First-principles data

Task: estimate the rev-vdW-DF2 result for AlFI3 adsorbed on Al/Rh-terminated RhAl(110) (remark: an adsorbate has partly split; some starts fell apart, so it may be short-lived).
Answer: nearest surface Rh distance from adsorbate Al 2.51 Å, shortest aluminum-aluminum bond from adsorbate to surface 2.80 Å, nearest surface Al distance from adsorbate F 1.98 Å, nearest surface Rh distance from adsorbate I 2.75 Å, nearest surface Al distance from adsorbate I 2.93 Å and Al–F bond distance in the adsorbate 1.80 Å

Q: What does rev-vdW-DF2 give for AlCl/Rh(211)?
A: The nearest surface Rh distance from adsorbate Al is 2.53 Å and the Al–Cl bond distance in the adsorbate is 2.12 Å.